Calculated properties

Ti (P63/mmc), interstitial F at the prismatic ⟨a⟩ edge dislocation, Burgers vector 1/3⟨11-20⟩, line along [0001], glide plane (1-100), one defect per 9.2 Å of line; GGA-PBEsol; distance from F to its nearest atom (in the bulk): 2.14 Å; Löwdin charge of F (in the bulk): -0.38 e
W (Im-3m), F interstitial at the 1/2⟨111⟩ screw dislocation, 1/2⟨111⟩ dislocation, line along ⟨111⟩, one defect every 8.2 Å along the dislocation; GGA-PBEsol; distance from F to its nearest atom (at the core): 2.11 Å; Löwdin charge of F (at the core): -0.32 e; distance of its best site from the core's centre: 1.5 Å; excess Voronoi volume of its best site in the clean core: 2.8 %
Ru (P63/mmc), F interstitial at a prismatic ⟨a⟩ edge dislocation, b = 1/3⟨11-20⟩, line direction [0001], slip plane (1-100), one defect per 8.5 Å of dislocation line; GGA-PBEsol; distance from F to its nearest atom (at the core): 2.06 Å; Löwdin charge of F (at the core): -0.45 e; distance of its best site from the core's centre: 2.2 Å; excess Voronoi volume of its best site in the clean core: 10.7 %
Si (Fd-3m), F_i at the Lomer dislocation, Burgers vector 1/2⟨110⟩, line along ⟨110⟩, glide plane (001), core structure: 5/7 ring, one defect per 15.4 Å of line; r²SCAN (remark: the crystal between the cell's cores is strongly sheared); distance from F to its nearest atom (at the core, charge +1): 1.82 Å; Löwdin charge of F (at the core, charge +1): -0.42 e; distance of its best site from the core's centre (charge +1): 2.4 Å; excess Voronoi volume of its best site in the clean core (charge +1): 9.9 %